DFT results

- tetragonal RuNi2Nb2Ti (No. 139): PBEsol E_form -0.3 eV/atom
- orthorhombic Pt2Cr (No. 71): r2SCAN+rVV10 (remark: not the ground state; doubtful) D(E) averaged from about 0.2 eV below to about 0.2 eV above EF 0.835 states/eV per atom, mean carrier speed at the Fermi energy 3.762 10⁵ m/s
- orthorhombic Cu2GeSSe2 (No. 36): PBEsol K0 74 GPa
- tetragonal Rh3CoSi8 (No. 89): MS2 D(E) averaged from about 0.4 eV below to about 0.4 eV above EF 0.306 states/eV per atom